First-principles data

crystal; symmetry; theory; remark; result
ordered Ga₀.₆Al₀.₄As₀.₄Sb₀.₆; No. 8; HSE06@PBE; -; "calculated largest eigenvalue gap in the neighborhood of the Fermi level 0.958 eV; calculated E_gap (HOMO-LUMO) 0.958 eV"
BaSeS; No. 9; GGA-PBEsol; without LO-TO splitting; top zone-centre optical mode 329 cm⁻¹